Formula & Case & Theory & Remark & Result \\
\hline
pristine surface of amorphous InGaZnO$_4$ & Si atom (in H2ISi; bonded to 2 H and I, and to O of the surface) of reacted SiH2I2 (split into H2ISi (on O) and I (on Zn)), coverage 0.86 × 10¹⁴ cm⁻² & PBEsol ΔSCF on r2SCAN+rVV10 geometries & its lab check passed, but had no case like this; one small patch, and a learned potential made the glass; other products may be lower & binding energy E$_b$ of the silicon 2p3/2 level with respect to the vacuum level of the surface without adsorbates (calibrated to one measured line) 107.21 eV \\
methylated amorphous SiO2 (a model of SiOCH), with 2.8 Si-CH3 and 1.4 OH per nm² & reaction O-[C4H12NSi]* + Ru(acac)3 → O-Ru(acac)2* + [C4H12NSi]acac (Ru(acac)3 = tris(acetylacetonato)ruthenium) at a full inhibitor layer of bis(dimethylamino)dimethylsilane (bound by SiMe2(NMe2)2 + H* → SiC4H12N* + C2H7N; 0.7 per nm²), 1.45 nm² cell, gas at 10 Pa & transition-state theory on HSE06-D3(BJ)//r2SCAN+rVV10 & not checked against measurements; a higher saddle may lie on the way; crowded by its periodic images; one patch of a glass that a learned potential made; the slab may have a lower form; with estimated vibrations & log10 k$_{fwd}$ (k$_{fwd}$ in s⁻¹, adsorbed reactant) at 250 °C -26.8 \\